cubic Ca-Tl compound CaTl3 [Pm-3m, no. 221] by PBEsol, quasi-harmonic to first order → mean linear thermal expansivity at 300 K calculated with the PBEsol functional 29.5 ppm/°C, PBEsol Grüneisen parameter γ at 300 K 2.20
SrAu4Cd2 [I4/mmm] by PBEsol, quasi-harmonic to first order → mean linear thermal expansivity at 300 K calculated with the PBEsol functional 19.0 ppm/°C, PBEsol Grüneisen parameter γ at 300 K 2.64, (∂P/∂T)_V at 300 K from PBEsol 5.29 MPa/K
rhombohedral Li4HgP2 (lithium mercury phosphide) [R3m, no. 160] by PBEsol, quasi-harmonic to first order → mean linear thermal expansivity at 300 K calculated with the PBEsol functional 27.4 ppm/°C, PBEsol Grüneisen parameter γ at 300 K 1.68, (∂P/∂T)_V at 300 K from PBEsol 3.96 MPa/K
YB2C2 [Pbcn] by PBEsol, quasi-harmonic to first order → mean linear thermal expansivity at 300 K calculated with the PBEsol functional 4.1 ppm/°C, mean linear CTE (300–1000 K, PBEsol) 5.7 ppm/°C, PBEsol Grüneisen parameter γ at 300 K 0.97, (∂P/∂T)_V at 300 K from PBEsol 2.04 MPa/K
cubic Er-Ga compound ErGa3 [Pm-3m, no. 221] by PBEsol, quasi-harmonic to first order → mean linear thermal expansivity at 300 K calculated with the PBEsol functional 17.8 ppm/°C, mean linear CTE (300–1000 K, PBEsol) 18.3 ppm/°C, PBEsol Grüneisen parameter γ at 300 K 1.83, (∂P/∂T)_V at 300 K from PBEsol 4.07 MPa/K
LuIr2BeB [I4mm] by PBEsol, quasi-harmonic to first order → mean linear thermal expansivity at 300 K calculated with the PBEsol functional 7.6 ppm/°C, mean linear CTE (300–1000 K, PBEsol) 8.2 ppm/°C, PBEsol Grüneisen parameter γ at 300 K 1.36, (∂P/∂T)_V at 300 K from PBEsol 3.51 MPa/K
orthorhombic Ag-Al compound Ag2Al [Pnma, no. 62] by PBEsol, quasi-harmonic to first order → mean linear thermal expansivity at 300 K calculated with the PBEsol functional 17.9 ppm/°C, mean linear CTE (300–1000 K, PBEsol) 18.4 ppm/°C, PBEsol Grüneisen parameter γ at 300 K 2.43, (∂P/∂T)_V at 300 K from PBEsol 5.99 MPa/K [measured: Ag2Al (P63/mmc): linear thermal expansion coefficient = 23 10⁻⁶/K (293 K, polycrystalline average derived from measured a- and c-axis expansion, X-ray diffraction)]
tetragonal Mo5GaGe2 (molybdenum gallium germanide) [I4/mcm, no. 140] by PBEsol, quasi-harmonic to first order → mean linear thermal expansivity at 300 K calculated with the PBEsol functional 7.5 ppm/°C, mean linear CTE (300–1000 K, PBEsol) 8.0 ppm/°C, PBEsol Grüneisen parameter γ at 300 K 1.93, (∂P/∂T)_V at 300 K from PBEsol 5.11 MPa/K
rhombohedral Li4ZnP2 (lithium zinc phosphide) [R-3m, no. 166] by PBEsol, quasi-harmonic to first order → mean linear thermal expansivity at 300 K calculated with the PBEsol functional 29.7 ppm/°C, PBEsol Grüneisen parameter γ at 300 K 1.80, (∂P/∂T)_V at 300 K from PBEsol 4.44 MPa/K
CuGaGe2P4 [I-4] by PBEsol, quasi-harmonic to first order → mean linear thermal expansivity at 300 K calculated with the PBEsol functional 5.9 ppm/°C, mean linear CTE (300–1000 K, PBEsol) 6.8 ppm/°C, PBEsol Grüneisen parameter γ at 300 K 0.82, (∂P/∂T)_V at 300 K from PBEsol 1.54 MPa/K
tetragonal LaRu2P2 (lanthanum ruthenium phosphide) [I4/mmm, no. 139] by PBEsol, quasi-harmonic to first order → mean linear thermal expansivity at 300 K calculated with the PBEsol functional 5.9 ppm/°C, mean linear CTE (300–1000 K, PBEsol) 6.4 ppm/°C, PBEsol Grüneisen parameter γ at 300 K 0.84, (∂P/∂T)_V at 300 K from PBEsol 1.84 MPa/K
Li3BrCl2 [P-3m1] by PBEsol, quasi-harmonic to first order → mean linear thermal expansivity at 300 K calculated with the PBEsol functional 48.8 ppm/°C, PBEsol Grüneisen parameter γ at 300 K 2.04, (∂P/∂T)_V at 300 K from PBEsol 4.46 MPa/K
Ni3Ti-type Pt3Ti by PBEsol, quasi-harmonic to first order → mean linear thermal expansivity at 300 K calculated with the PBEsol functional 8.6 ppm/°C, mean linear CTE (300–1000 K, PBEsol) 8.8 ppm/°C, PBEsol Grüneisen parameter γ at 300 K 2.50, (∂P/∂T)_V at 300 K from PBEsol 6.74 MPa/K